Computed values

formula & symmetry & case & theory & remark & rhodium-103 principal hyperfine constant smallest in magnitude [MHz] & ¹⁰³Rh principal hyperfine coupling of intermediate magnitude [MHz] & ¹⁰³Rh principal hyperfine coupling of largest magnitude [MHz] & core-polarisation contribution to A$_{iso}$(Rh-103) [MHz] \\
\hline
monoclinic ZrO2 & P21/c & Rh on Zr's site, charge -2, spin 1/2, about C1 symmetry, nucleus: Rh with 5 O at 2.02 to 2.19 Å, part of the defect and with the most spin & HSE06 & transition-metal guests' couplings missed their lab check; this charge is never the stable one; the orbital term is left out, and may be large & -2.00 & 45.6 & 90.8 & 15.8 \\